r²SCAN-D4//ωB97X-D3(BJ) gives the gas-phase dissociative electron attachment e⁻ + TiCl4(NCMe) → TiCl3(NCMe) + Cl⁻ (NCMe: acetonitrile) (remark: not checked against measurements) a thermochemical threshold energy at 0 K of -0.11 eV. rev-vdW-DF2//r²SCAN+rVV10 predicts that the reaction GeH3* + H* → GeH2* + H2(g) (elimination from an adsorbed fragment; the group's H leaves with the other site's H, and its Ge atom bonds to that site) at the two atoms of one dimer (Si-GeH3 and Si-H) on otherwise hydrogen-terminated Si(001) 2x1 surface (2.36 nm² slab cell) (remark: not checked against measurements) has a reaction energy (to the separated products) of 1.19 eV, a reaction energy (to the adsorbed products, before desorption) of 1.13 eV and a desorption energy of the gaseous product of 0.06 eV. B3LYP-D4/C-PCM with 12 explicit outer waters gives the neutral complex [WO₂(H₃SiO₄)(OH)(H₂O)₂] in water (octahedral, singlet, ligand bound by 1 O, protonated at O ×3; ligand, in any protonation state: silicate) a mean bond length from W to the ligand's O of 1.933 Å, a mean bond length from W to oxo of 1.744 Å, a mean bond length from W to hydroxide of 1.951 Å, a mean bond length from W to water of 2.295 Å, a number of hydrogen bonds donated to the outer waters of 7 and a number of hydrogen bonds accepted from the outer waters of 6. rev-vdW-DF2 gives the reaction RhCp(CO)2* → Rh(cyclo[CCHCHCHCH])(CO)2* + H* on Rh(111) precovered with 1.3 (Cp) per nm² (simulation cell of 1.57 nm² in the surface plane) (remark: the barrier may be too high, as the path starts above the reactants' lowest state) a C-H distance in the transition state (breaking bond) of 1.57 Å, a magnitude of the transition state's imaginary frequency (rigid slab) of 781 cm-1, a net Bader charge on the adsorbate in the transition state of -0.68 e and a zero-point correction to the forward barrier of -0.25 eV. r²SCAN+rVV10 gives tetragonal P42/nmc ZrO₂ with Ca substituting 3.12% of the cation sites and charge-compensating vacancies on 1.56% of the O sites (Zr₃₁CaO₆₃ SQS supercell, one configuration, matched to the polar phase's (001) plane at -3% biaxial strain, own lowest-energy orientation) a density of 6.113 g/cm³ and an effective polar phonon frequency of 245 cm-1. r²SCAN+rVV10 predicts that a free-standing (100) film of 8 cation layers cut from rock salt (Fm-3m) MgO (at -2% biaxial strain, bare) (remark: not checked against measurements) has a surface energy (mean of both faces, relative to the equally strained crystal) of 1.2 J/m2, an energy relative to the bulk rock salt (Fm-3m) phase without strain of 175.1 meV per cation, an energy of the equally strained crystal that it was cut from relative to the bulk rock salt (Fm-3m) phase without strain of 18.3 meV per cation and a magnitude of the difference between its faces' vacuum levels of 0.00 eV. ωB97M-V//ωB97X-D3(BJ) predicts that the gas-phase dissociation GaHCl2⁻ → GaCl2 + H⁻ (remark: not checked against measurements) has a dissociation energy at 0 K of 3.78 eV. PBEsol on r²SCAN geometries gives Na migration by the vacancy mechanism in WC [P-6m2] (on W's site, paired with a vacancy of W, rich limits set by the pure elements or spontaneous vacancies, ignoring other compounds) (remark: the same calculation in r2SCAN missed its lab check; may not be converged with the cell's size; diffusion in real samples may be far faster) an activation energy of diffusion with equilibrium vacancies (W-rich) of 9.47 eV and an activation energy of diffusion with equilibrium vacancies (C-rich) of 8.98 eV. HSE06 predicts that interstitial Rh in GaN (total spin moment of 2 μB in the +1 charge state and 1 μB in the 0 charge state) has a mass-weighted displacement ΔQ between the charge states (+1/0) of 11.22 amu^½ Å and a largest displacement of an atom between the charge states (+1/0) of 0.92 Å. HSE06 ΔSCF on r²SCAN geometries predicts that a metal with a share of the trapped electrons at an O vacancy (charge 0) in amorphous multicomponent oxide with In, Ga and Zn cations in a mole ratio of 5:1:3 (remark: not checked against measurements; a learned potential made the glass; some sites may ionize in a larger cell; some sites aren't minima in HSE06) has a core-level In 3d binding-energy shift (relative to its element's mean in the defect-free film, mean over 16 sites where that is In) of -0.34 eV, a core-level In 3d binding-energy shift (relative to its element's mean in the defect-free film, lowest of 16 sites where that is In) of -0.84 eV, a core-level In 3d binding-energy shift (relative to its element's mean in the defect-free film, highest of 16 sites where that is In) of 0.13 eV, a scatter (1σ) of the core-level In 3d binding-energy shift (over 16 sites where that is In) of 0.29 eV, a core-level In 3d binding-energy shift (relative to its element's mean in the defect-free film, mean over the 4 sites where it's bonded to 3 O) of -0.13 eV and a core-level In 3d binding-energy shift (relative to its element's mean in the defect-free film, mean over the 6 sites where it's bonded to 4 O) of -0.33 eV. HSE06 predicts that Al on the Mo site in 3R-MoS₂ [R3m] (remark: not checked against measurements) has a highest stable charge of 0.00 e. r²SCAN+rVV10 gives the band of the Ru-O stretch of O bonded to Mo and Ru (one mode per cell) at the reacting site after the step MoO2Cl2 → MoOCl2* + O* on Ru(0001) (clean) (lateral cell size 1.0 nm²) (remark: not checked against measurements; the product may have lower forms) an infrared intensity (per cell, field normal to the surface) of 0.3 km/mol. r²SCAN+rVV10//rev-vdW-DF2 gives the reaction Ta(CH3C(CH2)CH3)(CH3)3Cl* → Ta(CH3)3Cl* + CH3C(CH2)CH3* on Al-terminated Al3Ta(110) (remark: the same calculation in rev-vdW-DF2 missed its lab check) an activation barrier from the adsorbed reactant of 0.38 eV. r2SCAN predicts that an In atom (bonded to 5 O; 3.32 Å from the defect) at interstitial H (charge -1; as H on metal; nearest metals In at 1.8 Å, In at 1.8 Å, In at 3.2 Å, In at 3.3 Å and In at 3.5 Å) in amorphous multicomponent oxide with In, Ga and Zn cations in a mole ratio of 10:1:1 (remark: such values missed their lab check, which had only other elements; a learned potential made the glass; usually not the lowest form at this charge; includes a lasting rearrangement of the glass; the sign means little, as η is near 1) has a quadrupole coupling C_Q of ¹¹⁵In of -159 MHz and a field-gradient asymmetry η of 0.90. HSE06 on r²SCAN geometries gives an O atom (bonded to 1 Ga and 2 Zn; 2.70 Å from the defect) at an O vacancy (charge 0; the missing O was bonded to 1 In and 2 Zn; nearest metals In at 1.8 Å, Zn at 1.8 Å, Zn at 2.2 Å, Zn at 2.8 Å and In at 3.4 Å) in amorphous In-Ga-Zn oxide (In:Ga:Zn = 1:1:2) (remark: such values missed their lab check; a learned potential made the glass) a quadrupole coupling C_Q of ¹⁷O of 4.44 MHz. transition-state theory on rev-vdW-DF2//r²SCAN+rVV10 gives Mo(CO)6 adsorbed on bare W(110) slab (lateral cell area: 1.13 nm²) (remark: this method missed its lab check on desorption; the adsorbed molecule has a nearly broken bond) a Arrhenius activation energy of molecular desorption (250 °C) of 4.80 eV, a log10 of the rate constant of molecular desorption in s⁻¹ (150 °C) of -37.3, a log10 of the rate constant of molecular desorption in s⁻¹ (250 °C) of -26.3, a log10 of the rate constant of molecular desorption in s⁻¹ (350 °C) of -18.9 and a log10 of the rate constant of molecular desorption in s⁻¹ (450 °C) of -13.6. r²SCAN+rVV10 gives one Fe atom on free-standing monolayer 1H-WSe2 with one Se vacancy in the upper face (at the transition state for passing through) a deformation energy of the sheet of 3.30 eV. transition-state theory on rev-vdW-DF2//r²SCAN+rVV10 gives the reaction O-AlMe(OiPr)* + H2O + H2O → O-Al(OH)(OiPr)* + CH4 + H2O (co-reactant's ligand exchange; following O-H* + AlMe2(OiPr) → O-AlMe(OiPr)* + CH4; the grafted Al is bonded to one O and one OH of the surface) on α-cristobalite SiO₂(101) surface with a single-silanol density of 4.9 nm⁻² (1.63 nm² slab cell) (remark: r2SCAN+rVV10 missed its lab check on barriers) a log10 of the rate constant of crossing the barrier in s⁻¹ (from the adsorbed state, 100 °C) of -1.3, a log10 of the rate constant of crossing the barrier in s⁻¹ (from the adsorbed state, 200 °C) of 1.5, a log10 of the rate constant of crossing the barrier in s⁻¹ (from the adsorbed state, 300 °C) of 3.4 and a log10 of the rate constant of crossing the barrier in s⁻¹ (from the adsorbed state, 400 °C) of 4.6. transition-state theory on ωB97M-V//PBE0-D3(BJ) gives the gas-phase reaction Ta(NtBu)(OiPr)3 → Ta(NtBu)(OH)(OiPr)2 + propene (remark: not checked against measurements) a log10 of the high-pressure rate constant in s⁻¹ (200 °C) of -14.3, a log10 of the high-pressure rate constant in s⁻¹ (300 °C) of -9.3 and a log10 of the high-pressure rate constant in s⁻¹ (400 °C) of -5.8. r2SCAN predicts that a Zn atom (with a share of the trapped electrons; neighbours O at 1.96 and 2.01 Å; nearest metal Zn at 2.53 Å; 1.6 Å from the defect) at an O vacancy (charge 0; the missing O was bonded to 4 Zn; nearest metals Zn at 1.5 Å, Zn at 1.6 Å, Zn at 2.3 Å, Zn at 2.4 Å and Zn at 3.6 Å) in amorphous Ga-Zn-O with Ga:Zn = 1:5 (remark: a learned potential made the glass) has a gain of s electrons in the atom's sphere (relative to the same atom without the defect) of 0.06. PBE0-D3(BJ)//ωB97X-D3(BJ) predicts that the electron-induced loss of a singly charged hydrogen cation from gas-phase CHCl₂I leaving neutral CCl₂I and 2 free electrons has a thermochemical threshold energy at 0 K of 17.35 eV. RPBE on r²SCAN+rVV10 geometries predicts that V adatom on a free-standing 1T-PtSe₂ monolayer with a nearest-neighbour Se divacancy across the layer, one vacancy in the top and one in the bottom face (remark: not checked against measurements; may not be converged; a trap on the path costs more to leave; leaving the opening costs more) has a barrier to pass through the sheet from where it lands of 0.41 eV. r²SCAN+rVV10 gives rearranged OH-terminated amorphous InGaZnO₄ with 3.4 OH/nm² replaced by F (lateral cell area of 1.16 nm²) (remark: from a provisional projection; one patch of a glass that a learned potential made) a mean ICOHP of the intact back bonds to O before the modification (surface Zn bonded to 1 F of the added atoms) of -1.65 eV and a mean ICOHP of the intact back bonds to O after the modification (surface Zn bonded to 1 F of the added atoms) of -1.67 eV. RPBE//rev-vdW-DF2 gives the reaction cyclo[C(CHCH)CCCHCH]* → cyclo[C(CH)CCCHCH]* + CH* on Si-terminated NiSi2(111) (remark: the surface itself rearranges) an activation barrier from the adsorbed reactant of 2.05 eV. r²SCAN on r²SCAN+rVV10 geometries gives a C atom (bonded to 3 H and C; one of 2 alike) of intact adsorbed iPrOH on bare TiN(100) (coverage 0.86 per nm²) (remark: the hole is probably overscreened in this small cell) a Bader charge of C (with the core hole, counting its charge) of -1.16 e and an adsorbate's gain of Bader electrons with the core hole (which overstates the charge transfer) of 0.59. PBEsol at r²SCAN's lattice gives the N–N complex (N(O)–N(O)) in monoclinic ZrO₂ (q = +3, 3-coordinate O site, point group C1) a bond length N-N (at the defect) of 1.181 Å. B2GP-PLYP-D3(BJ)//ωB97X-D3(BJ) gives the gas-phase dissociation CoH(chd) → Co(chd) + H (chd: 1,3-cyclohexadiene) (remark: not checked against measurements; spin-contaminated; a ground state's spin is unsure) a bond dissociation energy at 0 K of 3.10 eV. PBEsol ΔSCF on HSE06 geometries predicts that an O atom (bonded to 1 H at 1.00 Å and 2 Al at 1.77 to 1.80 Å; bonded to the added H; 1.2 Å into the amorphous Al2O3 from the interface) at interstitial H (charge +1; 0.4 Å into the amorphous Al2O3 from the interface) in a stack of amorphous Al2O3 on amorphous SiO2 (remark: atoms' shifts narrowly missed their lab check; one small model of the interface) has a core-level O 1s binding-energy shift (relative to the same atom without the defect) of 3.53 eV, an initial-state part of the O 1s shift (relative to the same atom without the defect) of 3.05 eV and a final-state (screening) part of the O 1s shift (relative to the same atom without the defect) of 0.48 eV. r2SCAN gives the C–P complex (Cᵢ–P(C)) in 4H-SiC [P6₃mc] (4H polytype, -1 charge state, C site with 4 Si neighbors at 1.88–1.90 Å) a Bader charge of C (one atom 1.4 Å from the defect's centre) of -1.88 e, a Bader charge of Si (one atom 1.5 Å from the defect's centre) of 2.64 e, a Bader charge of Si (one atom 1.9 Å from the defect's centre) of 2.68 e, a Bader charge of C (one atom 2.0 Å from the defect's centre) of -2.08 e, a Bader charge of Si (one atom 2.5 Å from the defect's centre) of 2.80 e and a Bader charge of C (mean over 2 atoms 2.6 Å from the defect's centre) of -2.73 e. r²SCAN+rVV10//rev-vdW-DF2 predicts that *CH₃CH₂CHC → *CH₃CHCHC + *H on the Al/Sc-terminated Al₃Sc(111) facet (remark: not checked against measurements) has a reaction energy (each species adsorbed separately) of 0.24 eV. r²SCAN with HSE06 band edges + a polaron self-interaction correction gives Na on Ga's site in zinc-blende GaP [F-43m] (in the growth that favours it most, with chemical potentials relative to the elements of -0.58 eV for Na and -0.61 eV for Ga) (remark: not checked against measurements) a formation energy with Fermi level at valence band top (charge -1) of 3.70 eV. ωB97X-D3(BJ) gives gaseous MgEt2 (name: diethylmagnesium) a Hirshfeld charge on the Mg atom of 0.65 e and a Hirshfeld charge on each ethyl ligand of -0.32 e.